Ca1 F6 Sr2 in No. 71 | r2SCAN meta-GGA | bulk modulus B0 79 GPa
Ba1 Br1 N1 Sr1 in No. 160 | r2SCAN meta-GGA | bulk modulus B0 45 GPa
Sb1 Sc2 Sn1 in No. 166 | r2SCAN meta-GGA | bulk modulus B0 66 GPa
Ca1 O3 Te1 in No. 4 | r2SCAN meta-GGA | bulk modulus B0 29 GPa